DFT results

DFT (PBE) run on Ga2PSb (R3m), on the lattice of Ga2AsSb finished: lowest zone-center optical phonon frequency (negative if imaginary) = 60.47 1/cm
DFT-LDA run on trigonal potassium silver iodide (K2AgI3) (No. 164) finished: lowest zone-center optical phonon frequency (negative if imaginary) = 45.93 1/cm
DFT (PBEsol) run on hexagonal potassium copper selenide (K5CuSe3) (No. 189) finished: lowest zone-center optical phonon frequency (negative if imaginary) = 37.26 1/cm
DFT (PBEsol) run on BiPS4 (I-4) finished: lowest zone-center optical phonon frequency (negative if imaginary) = 42.49 1/cm
PET-MAD-S 1.6 (machine-learned potential) run on wurtzite LiCl finished: lowest zone-center optical phonon frequency (negative if imaginary) = 68.04 1/cm
GFN1-xTB (tight binding) run on orthorhombic ordered Sn0.25Si0.25Ge0.5 (No. 25), under 3 GPa pressure finished: lowest zone-center optical phonon frequency (negative if imaginary) = 22.16 1/cm
DFT (PBE) run on hexagonal zirconium tantalum nitride (ZrTaN2) (No. 187), uniaxial [11-20] strain of -2.25% finished: lowest zone-center optical phonon frequency (negative if imaginary) = 133.3 1/cm
DFT (PBE) run on trigonal yttrium scandium indium nitride (YScInN3) (No. 156) finished: lowest zone-center optical phonon frequency (negative if imaginary) = 98.99 1/cm, relative permittivity εr (electronic contribution, averaged over directions) = 9.373, orientationally averaged refractive index in the long-wavelength limit = 3.062, signed birefringence (nε − nω) = -0.062
DFT-LDA run on trigonal intermetallic WMo2 (No. 164) finished: lowest zone-center optical phonon frequency (negative if imaginary) = 178.2 1/cm
PET-OMat-S (machine-learned potential) run on β-PtO2 (No. 58), +1.2% (001) biaxial strain finished: lowest zone-center optical phonon frequency (negative if imaginary) = 166.4 1/cm
DFT (PBEsol) run on AlGaP2 (P-4m2), -1.5% uniaxial strain along [110] finished: lowest zone-center optical phonon frequency (negative if imaginary) = 114.8 1/cm
DFT (PBEsol) run on trigonal CV2 (No. 164), +0.75% (0001) biaxial strain finished: lowest zone-center optical phonon frequency (negative if imaginary) = 222.8 1/cm